Simulation summary

Q: What does GGA-PBEsol give for ZnV$_{4}$C$_{2}$P in P-6m2 (constrained to the V$_{4}$AlC$_{2}$P lattice)?
A: The resistivity from phonons at 300 K (in the basal plane) is 29.98 μΩ cm, the resistivity from phonons at 300 K (along c) is 34.53 μΩ cm, the electron-phonon coupling constant λ is 0.212 and the electrons' mean free path at 300 K is 7.176 nm.

Task: estimate the r²SCAN result for Al$_{2}$Cu$_{4}$HfY in P-6m2.
Answer: resistivity from phonons at 300 K (in the basal plane) 14.31 μΩ cm, resistivity from phonons at 300 K (along c) 80.12 μΩ cm, electron-phonon coupling constant λ 0.228 and electrons' mean free path at 300 K 11.42 nm

Task: estimate the GGA-PBEsol result for RhRu in I4$_{1}$/amd.
Answer: resistivity from phonons at 300 K (in the basal plane) 8.291 μΩ cm, resistivity from phonons at 300 K (along c) 10.25 μΩ cm, electron-phonon coupling constant λ 0.585 and electrons' mean free path at 300 K 5.061 nm

Q: What does r²SCAN give for Ta2NiAl3 in P63/mmc?
A: The resistivity from phonons at 300 K (in the basal plane) is 31.56 μΩ cm, the resistivity from phonons at 300 K (along c) is 9.517 μΩ cm, the electron-phonon coupling constant λ is 0.145 and the electrons' mean free path at 300 K is 13.51 nm.

Q: What does GGA-PBEsol give for Al$_{5}$W in P6$_{3}$22?
A: The resistivity from phonons at 300 K (in the basal plane) is 10.08 μΩ cm, the resistivity from phonons at 300 K (along c) is 15.21 μΩ cm, the electron-phonon coupling constant λ is 0.165 and the electrons' mean free path at 300 K is 22.65 nm.

Q: What does GGA-PBEsol give for GaAuCaBa in R3m (constrained to the BaCaIrGa lattice)?
A: The resistivity from phonons at 300 K (in the basal plane) is 87.12 μΩ cm, the resistivity from phonons at 300 K (along c) is 102.9 μΩ cm, the electron-phonon coupling constant λ is 0.653 and the electrons' mean free path at 300 K is 2.770 nm.

Q: What does r²SCAN give for MoZrN in P31m?
A: The resistivity from phonons at 300 K (in the basal plane) is 51.21 μΩ cm, the resistivity from phonons at 300 K (along c) is 31.96 μΩ cm, the electron-phonon coupling constant λ is 0.394 and the electrons' mean free path at 300 K is 4.704 nm.

Q: What does GGA-PBEsol give for TiNb2WN4 in P3m1 (remark: doubtful)?
A: The resistivity from phonons at 300 K (in the basal plane) is 43.91 μΩ cm, the resistivity from phonons at 300 K (along c) is 778.1 μΩ cm, the electron-phonon coupling constant λ is 0.467 and the electrons' mean free path at 300 K is 6.506 nm.